Calculated properties

We ran HSE06 ΔSCF on r²SCAN+rVV10 geometries on a C atom (in C12H14Hf; bonded to 3 H and C; one of 2 alike) of the adsorbed product of the step O-Hf(MeCp)2(OMe)* + H → O-Hf(MeCp)2* + MeOH (earlier: Hf(MeCp)2Me(OMe) binds at O-H and loses Me as CH4) on hydroxylated α-cristobalite SiO2(101) (single silanols, 4.9 OH/nm²) (coverage = 0.61/nm2) (remark: its lab check passed, but had no case like this; the product may have lower forms) and found that its C 1s core ionization energy (relative to the vacuum level of the surface with no adsorbate, calibrated using one experimental peak) is 290.22 eV.